With PBE, we obtain for ordered Ba0.5Sr0.5ZrO3 (P4/mmm) a theoretical direct gap E_g,dir of 3.481 eV.
With PBEsol, we obtain for a sheet of CrNbSe4 (-1.2% biaxial strain in its plane) a ⟨d_NN⟩ of 2.483 angstrom, a thickness between the outermost atoms of 3.297 angstrom, a shortest Cr–X distance (X in the first shell) of 2.469 angstrom and a d_max from Cr to its first coordination shell of 2.472 angstrom.
With PBE+D3(BJ), we obtain for ordered In0.5Ga0.5S (R3m) a B_0 of 31 GPa.
With PBE+D3(BJ), we obtain for LiPNF (R3m) (lattice parameters set to LiAsNF values) a ⟨d_NN⟩ of 1.834 angstrom and an avg. NN distance at the P site (3 neighbors) of 1.916 angstrom.